Calculated properties

Within HSE06@PBE, a (11-20) slab of ordered In0.5Al0.5N (P3m1, #156) (film thickness 5.0 Å) is found to have an electron affinity χ of 4.3 eV.
NbPt2Si3 (Pmc21, #26) was studied in PBE, where its electronic density of states near the Fermi level (within about 0.4 eV) equals 0.305 states/eV per atom.
A 2D slab of 1T-hafnium(IV) selenide (P-3m1, #164) (thickness 1 layer) was studied in LDA, where its effective mass of electrons equals 0.31 m₀.
Within LAK, ZrSnN2Cl2 (C2/m, #12) is found to have a computed minimum direct energy gap of 2.191 eV.
Within PBE, a (110) slab of chalcopyrite zinc germanium diarsenide (film thickness 7.9 Å) is found to have an E_vac − E_VBM of 4.9 eV.
Within PBEsol, Ga2AlPAs2 (I-4m2, #119) is found to have a cell parameter a of 3.954 Å, a unit-cell parameter c of 16.78 Å, a density of 4.395 g cm⁻³, an avg. NN distance r_NN of 2.412 Å and a closest atom–atom distance of 2.380 Å.
The (010) surface of GaAlN2 (Cm) (7.9 Å film) was studied in HSE06@PBE, where its electron affinity χ equals 3.1 eV.
Within PBEsol, a (111)-oriented slab of AuCu3 (thickness ≈ 11 Å, Ag substituted for the outermost Cu) (remark: doubtful) is found to have an electronic density of states near the Fermi level (within about 0.2 eV) of 0.365 states/eV per atom.
Ag substituting for Li in rock-salt LiCl (Fm-3m) (1 in 27) was studied in r2SCAN, where its substitutional energy equals 3.1 eV.
Within PBE, a (110)-oriented slab of NaTl (sodium thallide) (thickness ≈ 8 Å, Cd substituted for the outermost Na) is found to have an electronic density of states near the Fermi level (within about 0.2 eV) of 0.649 states/eV per atom.
Substitutional chlorine on the oxygen site (site 1 of 6) in Ba3Sr3P4O16 (C2/m, #12) (substitution level 1/16) was studied in LDA, where its net spin magnetisation per cell equals 1 μB and its largest atomic spin magnetic moment equals 0.470 μB.
Within PBEsol, a neutral tungsten monovacancy in WP2 (tungsten diphosphide) (C2/m, #12) (calculated in a cell of 36 atoms) is found to have an electronic density of states near the Fermi level (within about 0.4 eV) of 0.293 states/eV per atom.
Within r2SCAN, a (110) slab of SrZn2Ag (P4/mmm, #123) (film thickness 9.7 Å) is found to have a surface energy of 0.4 J/m^2.
Within PBEsol, F substituting for N in rock-salt ZrN (Fm-3m) (1 in 16) is found to have an electronic density of states near the Fermi level (within about 0.4 eV) of 0.333 states/eV per atom.
VAsO5 (P-1) was studied in PBE+D3(BJ), where its cell parameter a equals 5.892 Å, its unit-cell edge length b equals 6.341 Å, its unit-cell parameter c equals 6.561 Å, its density equals 3.273 g cm⁻³, its avg. NN distance r_NN equals 1.678 Å and its average spacing between adjacent layers equals 5.693 Å.
NbWS2Se2 (Cm, #8) was studied in optB88-vdW, where its electronic density of states near the Fermi level (within about 0.2 eV) equals 0.513 states/eV per atom.
Within r2SCAN, a (110) slab of BN (boron nitride) (F-43m, #216) (film thickness 6.4 Å) is found to have an E_vac − E_VBM of 6.8 eV.
Within rVV10, substitutional carbon on the nitrogen site (site 4 of 8) in GeSi2N4 (Pm, #6) (substitution level 1/16) is found to have a net spin magnetisation per cell of 1 μB and a largest atomic spin magnetic moment of 0.357 μB.
Bi substituting for Te in Mo2S3Te (P3m1) (1 in 4) was studied in PBE+D3(BJ), where its substitutional energy equals 1.2 eV.
Within HSEsol, the neutral tin self-interstitial in ordered Sn0.2Si0.8C (P3m1, #156) (calculated in a cell of 30 atoms) is found to have a computed largest gap near E_F of 1.086 eV and a computed HOMO-LUMO energy gap ΔE_HL of 1.086 eV.
A 2D slab of BAs (boron monoarsenide) (P63/mmc, #194) (thickness 1 layer) was studied in rVV10, where its E_vac − E_VBM equals 5.0 eV.
A (11-20) slab of rhombohedral sodium metaniobate (R3c, #161) (film thickness 8.2 Å) was studied in PBEsol, where its electron affinity χ equals 4.1 eV.
Nb6CN2 (P-31m, #162) was studied in r2SCAN, where its density equals 8.079 g cm⁻³, its avg. NN distance r_NN equals 2.169 Å, its cell parameter a equals 5.341 Å, its unit-cell parameter c equals 4.972 Å and its Nb–neighbour distance averaged over the 3 closest atoms equals 2.172 Å.
Hg substituting for Si in SiAl7 (P4/mmm) (1 in 8) was studied in PBE (remark: doubtful: it includes the strain energy of another functional's geometry), where its substitutional energy equals 0.3 eV.
Within PBE, the (11-20) surface of Zn2SSe (P3m1) (7.9 Å film) is found to have a surface energy of 0.3 J/m^2.
Within LDA, a (11-20) slab of Pb4SnSe5 (R-3m, #166) (film thickness 4.4 Å) is found to have an E_vac − E_VBM of 5.0 eV.
Li4SrN2 (I41/amd, #141) was studied in PBEsol, where its computed energy band gap equals 1.0 eV.
The (110) surface of MnPtSb (F-43m) (11.0 Å film) was studied in PBEsol, where its net spin moment equals 1.4 μB per atom.
Within PET-MAD-S 1.6 (machine-learned potential), SnSi5Ge3C3 (Pm, #6) is found to have a heat of formation of 0.3 eV/atom.
Within AM05, the neutral hydrogen interstitial in GaP (gallium monophosphide) (R-3m, #166) (28-atom cell, Ga-rich growth conditions) (remark: doubtful: it includes the strain energy of another functional's geometry) is found to have a defect formation energy of 1.5 eV.
Within LDA, a (001) slab of scheelite-type zirconium(IV) silicate (film thickness 10.6 Å) (remark: doubtful: it includes the strain energy of another functional's geometry) is found to have a surface energy of 1.4 J/m^2.
Within PBEsol, the (010) surface of Ta2O5 (Cmmm) (19.5 Å film) is found to have an E_vac − E_VBM of 5.6 eV.